DFT results

crystal  system  method  remark  common logarithm of an upper bound to k in s⁻¹ at 300 °C, N₂ bath gas at 100 Pa
gas-phase reaction Al(CH3)Br2 → Al(CH3)Br + Br  -  a collision-limit estimate on CCSD(T)//PBE0-D3(BJ) with Lindemann falloff  not checked against measurements  -21.6
gas-phase reaction Al(CH3CH(CH2)CH3)2(acac) → Al(CH3CH(CH2)CH3)(CH3CHCH2)(acac) + CH3  acac: acetylacetonate  a collision-limit estimate on r2SCAN-D4//PBE0-D3(BJ) with Lindemann falloff  not checked against measurements  -7.8
gas-phase reaction CH3CH2CH2CH3 → 2 C2H5  -  a collision-limit estimate on ωB97M(2)//PBE0-D3(BJ) with Lindemann falloff  not checked against measurements  -13.3
gas-phase reaction TaBr5 → TaBr4 + Br  -  a collision-limit estimate on CCSD(T)//PBE0-D3(BJ) with Lindemann falloff  not checked against measurements  -7.7
gas-phase reaction ZnF2 → ZnF + F  -  a collision-limit estimate on CCSD(T)//PBE0-D3(BJ) with Lindemann falloff  not checked against measurements  -34.5
the gas-phase reaction AlBr2Cl → AlBr2 + Cl  -  a collision-limit estimate on ωB97M-V//PBE0-D3(BJ) with Lindemann falloff  not checked against measurements  -29.7
gas-phase reaction HN(CH3)2 → CH3NHCH2 + H  -  a collision-limit estimate on PBE0-D3(BJ) with Lindemann falloff  not checked against measurements  -16.2
gas-phase reaction SiBrCl3 → SiCl3 + Br  -  a collision-limit estimate on CCSD(T)//PBE0-D3(BJ) with Lindemann falloff  not checked against measurements  -18.5
gas-phase reaction NbI5 → NbI4 + I  -  a collision-limit estimate on CCSD(T)//PBE0-D3(BJ) with Lindemann falloff  not checked against measurements  2.9
the gas-phase reaction Al(C2H5)2(acac) → Al(C2H5)2 + acac  acac: acetylacetonate  a collision-limit estimate on ωB97M(2)//PBE0-D3(BJ) with Lindemann falloff  not checked against measurements  -31.1
the gas-phase reaction Al(CH3CH(CH2)CH3)Cl2 → Al(CH3CH(CH2)CH3)Cl + Cl  -  a collision-limit estimate on ωB97M-V//PBE0-D3(BJ) with Lindemann falloff  not checked against measurements  -29.3
the gas-phase reaction W((CH3)3CN)2(N(CH3)2)2 → W((CH3)3CN)2(N(CH3)2) + N(CH3)2  -  a collision-limit estimate on ωB97M-V//PBE0-D3(BJ) with Lindemann falloff  not checked against measurements  -10.9